Computed values

formula  space group  functional  lowest zone-center optical phonon frequency (negative if imaginary) [cm⁻¹]
ordered ZnSe0.2Te0.8  I-4m2, tetragonal  DFT (PBEsol)  42.52
Fe7Mn  I4/mmm, tetragonal  MEAM (force field)  148.6
CuGe2Pd8  Immm, orthorhombic  DFT (PBEsol)  84.24
Ag3Cu  P4/nmm, tetragonal  DFT (PBEsol)  48.41